First-principles data

[DFT-r2SCAN] chlorine at the Σ9 (114)[1-10] symmetric tilt grain boundary in fcc copper, one Cu atom replaced by solute per 1.08 nm² of GB, 2.1 Å from the boundary plane (remark: this method missed its lab check): segregation energy from a substitutional site in bulk Cu (negative if bound) = -0.28 eV
[LAK on r2SCAN geometries] a-InGaZnO (In:Ga:Zn = 2:1:3), Zn atom (bonded to 4 O; 3.49 Å from the defect) at interstitial H (charge -1; as a hydroxyl; nearest metals Zn at 2.5 Å, Zn at 2.6 Å, In at 2.7 Å, In at 2.9 Å and Zn at 2.9 Å) (remark: such values missed their lab check; a learned potential made the glass; it may ionize in a larger cell; metals trap two of the electrons, and in HSE06 such forms are almost never as stable as charge +1): quadrupole coupling C_Q of ⁶⁷Zn = 22.9 MHz
[optB88-vdW//r2SCAN+rVV10] Co (0001), bare, reaction C2H3O2* → C2H3O* + O* at a full inhibitor layer of acetic acid (bound by AcOH → C2H3O2* + ½ H2; 6.8 per nm²), simulation cell cross-section 1.47 nm² (remark: r2SCAN+rVV10 missed its lab check on layers' densities and losses; other bonds change too): activation barrier = 1.11 eV
[HSE06 (partly with r2SCAN force constants) + T-matrix and Boltzmann transport] 4H-carborundum, Cd_Si center, 4H phase, 1×10²⁰ cm⁻³ defects on Si h sites, charge state -2, without free-carrier scattering (remark: the same calculation in r2SCAN missed its lab check on dopants that give free carriers; the defect's scattering is probably a little low; from a small supercell, whose images affect the defect strongly): lattice thermal conductivity at 300 K (perpendicular to c) = 176 W/(m K), lattice thermal conductivity at 300 K (along c) = 153 W/(m K)
[transition-state theory on optB88-vdW//r2SCAN+rVV10] bare TiN(100), (benzene)(1,3-cyclohexadiene)ruthenium adsorbed on a full inhibitor layer of butanethiol (bound by BuSH → C4H9S* + ½ H2; 5.6 per nm²), less one molecule per cell,, 1.78 nm² cell (remark: not checked against measurements; the reference layer relaxed to a lower form; with estimated vibrations): log10 of the rate constant of molecular desorption in s⁻¹ (150 °C) = 9.6, log10 of the rate constant of molecular desorption in s⁻¹ (250 °C) = 11.2, log10 of the rate constant of molecular desorption in s⁻¹ (350 °C) = 12.3
[PBE0-D3(BJ)//ωB97X-D3(BJ)] gaseous PH2(iPr), name: isopropylphosphine (remark: not checked against measurements): adiabatic ionization energy = 8.51 eV
[transition-state theory on optB88-vdW//r2SCAN+rVV10] amine-functionalized monoclinic HfO2(001) bearing 3.8 bridging NH2 and 3.8 bridging OH groups per square nanometer, butanethiol adsorbed, lateral cell area 1.06 nm², under 10 Pa of gas (remark: not checked against measurements; the slab has a lower form): log10 of the equilibrium fractional coverage by the intact molecule, ignoring reactions (250 °C) = -6.0
[rev-vdW-DF2] SiH2Cl2 on the bare rhodium (111) surface, coverage 1.01 per nm², reacted: split into SiCl2 (on Rh) and 2 × H (on Rh), 2 Si-H bonds opened: shortest bond from adsorbate Si to surface Rh = 2.28 Å
[scalar-relativistic CCSD(T)] isolated neutral Kr–Pt atom pair, lowest-energy state found, separate α and β spatial orbitals (remark: unlike r2SCAN's): net number of unpaired spins (2.6 Å apart) = 0.00
[a collision-limit estimate on ωB97M-V//PBE0-D3(BJ)] gas-phase reaction Zn(NMe2)(OH) → Zn(OH) + NMe2 (remark: not checked against measurements): log10 of an upper bound on the high-pressure rate constant in s⁻¹ (200 °C) = -12.3, log10 of an upper bound on the high-pressure rate constant in s⁻¹ (300 °C) = -6.9, log10 of an upper bound on the high-pressure rate constant in s⁻¹ (400 °C) = -3.2
[scalar-relativistic r2SCAN] an isolated pair of neutral Ba and Bi atoms, lowest electronic state found, spin-unrestricted: expectation value of S² (0.9 Å apart) = 8.76, expectation value of S² (1 Å apart) = 0.75, expectation value of S² (1.1 Å apart) = 0.75, expectation value of S² (1.2 Å apart) = 0.75, expectation value of S² (1.3 Å apart) = 0.75, expectation value of S² (1.4 Å apart) = 0.75
[r2SCAN+rVV10] pseudomorphic Mo on Ir(110): biaxial misfit strain (positive if stretched) (against fcc (110) at the same volume per atom) = -3.2 %